Computed values

Calculations on the H_i defect in BaAcAl4 (P6/mmm) with r2SCAN meta-GGA yield an E_bind (single H interstitial) of 0.52 eV, a ΔV_rel(H_i) of -2.7 Å3 and a difference in total cell magnetic moment (with minus without one interstitial H atom) of 0.00 μ_B. With r2SCAN meta-GGA, we obtain for the (001) facet of LuCo2Si2 (I4/mmm) (remark: on the Lu side of (001), nearest to Lu and Si) a r2SCAN E_act for surface dissociation of NH3 (gas-phase initial state) of 0.04 eV, a ΔE‡_diss(NH3*, r²SCAN) of 1.02 eV and a r²SCAN transition state energy for dissociative chemisorption of NH3 of 0.04 eV. With r2SCAN meta-GGA, we obtain for LaPd3Al2 (P6/mmm) an atomic volume of 18.3 Å³ per atom. Calculations on the H_i defect in cubic Laves phase GdPt2 with r2SCAN meta-GGA yield an E_bind (single H interstitial) of -0.38 eV, a ΔV_rel(H_i) of 4.1 Å3 and a difference in total cell magnetic moment (with minus without one interstitial H atom) of -14.17 μ_B. Calculations on the (111) facet of PrRu2B2 (Fddd) with RPBE yield a nitrogen adsorption energy calculated with the RPBE functional of -0.82 eV. Calculations on MoSe2: monolayer MoSe2 with 3 O and 1 H added, and 1 Se removed, structure bd8d10 with our DFT code (PBEsol) yield an energy relative to the initial configuration of 0.16 eV. With VASP (PBE), we obtain for ⅔ Br + ⅓ Cl on the Si face of 3C-SiC(111) at −2.5% strain an E_graft of 0.423 eV per site. Calculations on 10 µm of 2H-Ga3InN4, doped to 2e16 cm⁻³ with Quantum ESPRESSO (PBE) yield a V_(BR) of 211 V, a critical electric field of 1.22 MV/cm, a log10 tunneling leakage at breakdown of 4.06 A/cm² and a field at which the electron impact ionization coefficient reaches 10⁴ cm⁻¹ of 0.559 MV/cm. With r2SCAN meta-GGA, we obtain for 1T-RhTe2 (P-3m1) an E_f of -0.43 eV per atom. With r2SCAN meta-GGA, we obtain for CsScMo2O8 (P-3m1) a calculated band gap of 4.13 eV. With DFT (PBE), we obtain for MgPt6Cd (Fm-3m) an atomic volume of 16.1 Å³ per atom. With HSE06 hybrid DFT, we obtain for CrTiO5 (C2/c) a calculated smallest direct band-gap energy E_g,dir of 2.93 eV.